Calculations on C₁₇H₁₉NO₂S in No. 9 with r2SCAN+rVV10 yield an electrons per atom (filled shells, C 2p) of 2.8, a band centre from the valence band top (filled shells, C 2p) of -4.85 eV, an electrons per atom (filled shells, H 1s) of 0.7, a band centre from the valence band top (filled shells, H 1s) of -5.61 eV, an electrons per atom (filled shells, O 2p) of 4.7 and a band centre from the valence band top (filled shells, O 2p) of -2.59 eV.
With r2SCAN+U, we obtain for Mn₂ZrWO₈ in No. 65 an electrons per atom (filled shells, Mn 3d) of 4.9, a band centre from the valence band top (filled shells, Mn 3d) of -3.54 eV, an electrons per atom (filled shells, Zr 4d) of 1.7, a band centre from the valence band top (filled shells, Zr 4d) of -4.20 eV, an electrons per atom (filled shells, W 5d) of 2.9 and a band centre from the valence band top (filled shells, W 5d) of -5.11 eV.
Calculations on Ba₄In₂O₇ in No. 63 with r2SCAN+rVV10 yield an electrons per atom (filled shells, O 2p) of 5.2 and a band centre from the valence band top (filled shells, O 2p) of -1.61 eV.
With r²SCAN, we obtain for AgGaGeS4 in I-4 an electrons per atom (filled shells, Ag 4d) of 9.8, a band centre from the valence band top (filled shells, Ag 4d) of -2.61 eV, an electrons per atom (filled shells, Ga 4s) of 1.0, a band centre from the valence band top (filled shells, Ga 4s) of -7.84 eV, an electrons per atom (filled shells, Ga 4p) of 1.7 and an electrons per atom (filled shells, Ge 4s) of 1.2.